Simulation summary

Calculations on the Cu2Ga3Y3(010) surface (Cmcm) with RPBE yield a RPBE ΔE_ads(*H) of -0.31 eV.
Calculations on AgBi3S5 (C2/m) with the study of doping limits (r²SCAN+rVV10, against HSE06's band edges) yield an n-type doping limit below the conduction band minimum of 0.42 eV, a p-type pinning energy relative to the VBM of 0.36 eV and a higher of the two doping limits, each measured into the gap from its band edge of 0.42 eV.
With r²SCAN+rVV10, we obtain for Sc2NiAl4Ge2 (I4/mmm) a D_calc of 4.43 g cm⁻³, an energy relative to competing phases of -4 meV per atom, a cohesive energy (E_coh) of 4.68 eV/atom and a density of states at the Fermi energy of 0.30 per eV per atom.
With r2SCAN, we obtain for ZrTi2 (P6/mmm) a net spin moment of 0.00 μB per atom.
With r2SCAN, we obtain for the (0001) surface of Y2PdZn16 (R3m) a non-dissociative CH4 adsorption energy with the r2SCAN functional of -0.21 eV.
Calculations on the PdSe(121) surface (P4_2/m) (slab: large) with RPBE yield a RPBE ΔE_ads(*S) of -0.16 eV.
With G₀W₀@r²SCAN, before the exciton, we obtain for GeO8Zr3 (I-42m) a theoretical G0W0 band gap without excitonic effects of 6.16 eV.
Calculations on Zn2SnO4 (R-3) with HSE06 yield a theoretical electronic band gap of 2.93 eV.
With TASK, we obtain for lime (CaO) a theoretical TASK band gap indirectness (E_dir − Eg) of 0.37 eV.
Calculations on the (11-21) surface of YCu2Ga3 (P6/mmm) with the study of adsorption in HSE06 (starting from r²SCAN+rVV10's structures) yield a HSE06 ΔE_ads(H) of -0.243 eV.
With r2SCAN, we obtain for Ga2La3Ni6 (Im-3m) a D_calc of 8.06 g cm⁻³, an energy relative to competing phases of 55 meV per atom, a cohesive energy (E_coh) of 4.52 eV/atom and a density of states at the Fermi energy of 0.65 per eV per atom.
Calculations on Cr3Mg2S8Sc (R-3m) with r2SCAN yield a D_calc of 3.07 g cm⁻³, an energy relative to competing phases of 21 meV per atom and a cohesive energy (E_coh) of 4.39 eV/atom.
With RPBE, we obtain for the (110) surface of Ca2Ag7 (Cmcm) (remark: relaxed again to a volume 8% larger than its try's) a RPBE ΔE_ads(*N) of 0.88 eV.
With HSEsol, we obtain for Cl48CuK7Rb16Rh8 (Cm) a theoretical electronic band gap of 2.92 eV.
Calculations on AgCa2InTe4 (I-42m) with r²SCAN+rVV10 yield a D_calc of 4.38 g cm⁻³, an energy relative to competing phases of 209 meV per atom and a cohesive energy (E_coh) of 3.43 eV/atom.
Calculations on Ga2In6O8Pt (Fm-3m) with r2SCAN yield a D_calc of 7.58 g cm⁻³, an energy relative to competing phases of -36 meV per atom and a cohesive energy (E_coh) of 4.52 eV/atom.
Calculations on Mg2O3Zn (Immm) with HSE06 yield a cell volume per atom of 9.4 Å^3/atom.
With the study of adsorption in HSE06 (starting from r²SCAN's structures), we obtain for the 211 MAX phase AlCV2(0001) surface a HSE06 ΔE_ads(H) of -1.22 eV.
With learned potential, on a structure that it relaxed and DFT didn't, we obtain for the (0001) surface of HfTeSe (P3m1) (slab: large) a H adsorption energy from a machine-learned potential (geometry optimized with that potential, not DFT) of 1.19 eV.
With r²SCAN+rVV10, we obtain for the Ag3SnTe4(001) surface (I-42m) a vacuum work function of 5.48 eV.
Calculations on Co2K6O7 (P2_1/c) with r²SCAN+U yield a net spin moment of 0.00 μB per atom.
Calculations on the Cl3In(011) surface (Cmcm) with r2SCAN yield a surface energy of 0.13 J/m².
With HSE06, we obtain for Li2S4SiSr (I-42m) a cell volume per atom of 20.4 Å^3/atom.
With r2SCAN, we obtain for HfMoN2 (P63/mmc) a ΔEf of -0.98 eV/atom.